In₄Al₂AsBi₅ (P3m1) | LDA (remark: doubtful: it includes the strain energy of another functional's geometry) | heat of formation: 0.04 eV atom⁻¹